DFT results

crystal, symmetry, method, result
Ce2PaO4Se, P4/mmm, r2SCAN+U, nearest neighbours (Ce–O) 2.34 Å; nearest neighbours (Pa–O) 2.39 Å; nearest neighbours (Ce–Se) 3.37 Å
hexagonal Hf4GaSnC2, "P-6m2, No. 187", r²SCAN, "electrons per atom (filled shells, Sn 5s) 1.4; band centre from the Fermi level (filled shells, Sn 5s) -7.89 eV; electrons per atom (filled shells, Sn 5p) 2.7; band centre from the Fermi level (filled shells, Sn 5p) -3.43 eV; electrons per atom (filled shells, C 2p) 3.3; band centre from the Fermi level (filled shells, C 2p) -3.76 eV"
monoclinic CuZnGe2O6, "C2/c, No. 15", r2SCAN shifted to the HSE06 gap, refractive index at long wavelengths 1.84; electronic permittivity 3.37; refractive index at 589 nm 1.86; birefringence at long wavelengths 0.050; birefringence at 589 nm 0.053; Abbe number 41
monoclinic MnH2F6, "C2/c, No. 15", r2SCAN+U+rVV10 shifted to the HSE06 gap, onset of direct absorption at 1 per μm 4.49 eV; calculated onset above band gap 0.03 eV; onset of direct absorption at 10 per μm 6.08 eV; direct absorption at 589 nm 0.00 per μm; efficiency of an ideal solar cell 0.5 μm thick by direct absorption 0.0 %